r2SCAN+rVV10 shifted to the HSE06 gap run on C26H22Cu3N8O10 (space group P-1) finished: calculated onset–gap separation (E_onset − E_gap) = 0.25 eV, optical absorption edge at 10 μm⁻¹ (direct transitions only) = 2.85 eV, linear absorption coefficient (direct transitions, 589 nm) = 0.00 per μm, ideal solar cell efficiency for a 0.5 μm thick absorber with direct absorption only = 6.9 %